DFT results

Q: What does PBEsol give for Li2NiIn (F-43m, no. 216) (at the lattice parameters of Li2PdIn)?
A: The lowest Γ-point phonon frequency excluding acoustic modes (imaginary reported as negative) is 127.8 cm^-1.